DFT results

With DFT-r2SCAN, we obtain for wurtzstannite Cu2ZnSnS4 a 1D u_rms(Cu) at 298 K of 0.123 angstrom, a 1D u_rms(Zn) at 298 K of 0.107 angstrom, a 1D u_rms(Sn) at 298 K of 0.091 angstrom and a 1D u_rms(S) at 298 K of 0.095 angstrom.